Computed values

According to r2SCAN+SOC, Te replacing Se in PtBi2Se (R-3m) (1 out of 7) (remark: doubtful: it includes the strain energy of another functional's geometry) has a ΔE_sub of 0.29 eV.
At the r2SCAN level, Zr substituting for Ta (site 2 of 2) in SrTa2V2O11 (Cm) (1 in 4) (remark: doubtful) shows a ΔE_sub of 1.45 eV.
According to MS-PBEl, Zn replacing Ga in Zr5Co2Ga (I4/mcm) (1 out of 4) has a ΔE_sub of 0.89 eV.
At the optB88-vdW level, Zr replacing Bi in zircon-type BVO (1 out of 6) (remark: doubtful: it includes the strain energy of another functional's geometry) shows a ΔE_sub of -5.05 eV.
According to PET-OMat-S (machine-learned potential), Co replacing Nb (5-fold site) in γ-Nb4N3 (I4/mmm) (1 out of 20) has a ΔE_sub of 2.15 eV.
At the vdW-DF-cx level, Ta replacing Ti (site 2 of 2) in Ti3VC3 (Cmcm) (1 out of 12) (remark: doubtful: it includes the strain energy of another functional's geometry) shows a ΔE_sub of 0.06 eV.
According to r2SCAN+D3(BJ), Sn substituting for In (14-fold site) in Ca4MgIn3 (R-3m) (1 in 12) has a ΔE_sub of -0.48 eV.
At the PBEsol level, Pd substituting for Ir in Y4IrIn (F-43m) (1 in 4) shows a ΔE_sub of 0.16 eV.
At the MACE-MPA-0 (machine-learned potential) level, Ba replacing K (10-fold site) in K3PdH5 (P4/mbm) (1 out of 12) shows a ΔE_sub of -0.84 eV.
At the GAM level, Pt replacing Ir in Hf2IrAl3 (P63/mmc) (1 out of 6) shows a ΔE_sub of -0.09 eV.
At the WC level, Ni substituting for Cu in K2CuP (Cmcm) (1 in 8) (remark: doubtful: it includes the strain energy of another functional's geometry) shows a ΔE_sub of 0.76 eV.
At the PET-OMat-S (machine-learned potential) level, Sb replacing Sn in CaLaPt4Sn2 (P-6m2) (1 out of 8) shows a ΔE_sub of 0.13 eV.